First-principles data

| compound | case | functional | remark | result |
|---|---|---|---|---|
| SiMe3(OEt) adsorbed on bare TiN(100) | coverage 0.86 per nm², intact | r2SCAN+rVV10 | - | minimum O-Ti distance between adsorbate O and surface Ti 2.40 Å; maximum change in Si–O bond length upon adsorption 0.034 Å; maximum change in C–O bond length upon adsorption 0.022 Å; maximum change in Si–C bond length upon adsorption 0.013 Å |
| SOCl2 on unpassivated C54-TiSi2(001) | coverage 0.64 per nm², reacted: split into S (on Si and Ti), O (on Si and Ti) and 2 × Cl (on Ti), 1 S-O and 2 S-Cl bonds opened | rev-vdW-DF2 | the thin slab distorts; the surface is metastable, as it has a lower form | minimum O-Ti distance between adsorbate O and surface Ti 1.88 Å |